cubic NaLaRuH6 (space group F-43m, no. 216) by SevenNet-0 (machine-learned potential) -> cell volume per atom 10.8 Å^3/atom
tetragonal CoPd4In5 (space group P4/mmm, no. 123) by BEEF-vdW -> cell volume per atom 17.9 Å^3/atom